KRbS5 [Cm, monoclinic] (on the lattice of RbKSe5) was studied in GGA-PBEsol, where its mean distance to the nearest neighbour equals 2.412 Å and its mean distance from the S site to its first shell of neighbours equals 2.483 Å.